DFT results

Calculations on a LaOI/GeI₂ van der Waals heterostructure with r2SCAN+rVV10 yield an interface binding energy of 9.69 meV/Å², a d_interlayer of 3.82 Å and an interface dipole barrier of -0.0152 eV. With r2SCAN+rVV10, we obtain for cubic InP(100) on PbFCl-type CaHBr(001) a work of interfacial separation of 0.201 J/m², a shortest interfacial contact distance of 3.29 Å and a potential step due to the interface dipole of 0.348 eV. Calculations on hexagonal WB₂(0001) on top of cubic CdTe(110) with r2SCAN+rVV10 with HSE06 band edges (remark: this method failed a lab check: a barrier's change between two metals on one substrate) yield a φ_Bn of -0.153 eV and a φ_Bp of 1.44 eV. Calculations on the SrF₂(110)/RuAl(110) interface with r2SCAN+rVV10 yield a vertical distance across the interface of 2.34 Å. With r2SCAN+rVV10, we obtain for cubic BaO(100) on cubic CaSe(100) a work of interfacial separation of 0.515 J/m², a shortest interfacial contact distance of 2.18 Å and a potential step due to the interface dipole of -1.24 eV. With r2SCAN+rVV10, we obtain for fluorite-type NiSi₂(111) on orthorhombic AlTaO₄(010) a shortest interfacial contact distance of 1.80 Å and a potential step due to the interface dipole of 1.68 eV. Calculations on fcc Al(100) on orthorhombic CsS(011) with r2SCAN+rVV10 (remark: this method failed a lab check: work of separation) yield a work of interfacial separation of 0.268 J/m². Calculations on CoAl(110) on Ti-ended Ti2SC(0001) (211 MAX structure) with r2SCAN+rVV10 yield a work of separation (WoS) of 4.50 J/m², a W_adh (upper limit 2 × metal surface energy) of 4.50 J/m², a contact angle of 46.8 degrees and a vertical distance across the interface of 2.27 Å. With r2SCAN+rVV10, we obtain for hexagonal Si₃N₄(101̄0) on tetragonal Ba₂SnO₄(001) a work of interfacial separation of 2.06 J/m², a shortest interfacial contact distance of 1.62 Å and a potential step due to the interface dipole of 4.23 eV. Calculations on a Sb contact on GaP(110) with r²SCAN yield an areal energy density of the interface of 0.628 J/m². Calculations on monoclinic Pd₇Se₂(100) on rhombohedral NaBiO₃(0001) with r2SCAN+rVV10 yield a shortest interfacial contact distance of 2.15 Å and a potential step due to the interface dipole of 1.25 eV. Calculations on the AlGaN (Al content 50%)/AlN heterojunction (substrate: AlN(101̄0)) with HSE06 with spin–orbit coupling (remark: this method failed a lab check: barrier for holes) yield a valence band offset of Al₀.₅Ga₀.₅N with respect to AlN of 0.456 eV. With r2SCAN+rVV10 with HSE06 band edges, we obtain for P4/nmm PbBrF(001) on P4mm BaTiO3(100) a valence band offset of PbBrF with respect to BaTiO₃ of -1.02 eV and a conduction band offset of PbBrF with respect to BaTiO₃ of -1.04 eV. With r2SCAN+rVV10 with HSE06 band edges, we obtain for fcc Au(111) on top of orthorhombic LiB₃O₅(100) (remark: this method failed a lab check: a barrier's change between two metals on one substrate) a φ_Bn of 4.18 eV and a φ_Bp of 4.24 eV. With r2SCAN+rVV10, we obtain for the KCl(001)/Ga(010) interface a vertical distance across the interface of 3.71 Å. With r2SCAN+rVV10, we obtain for F-43m CdSe(110) on R-3m RbLuO2(0001), fit 2 a work of interfacial separation of 0.327 J/m², a shortest interfacial contact distance of 3.47 Å and a potential step due to the interface dipole of 2.82 eV.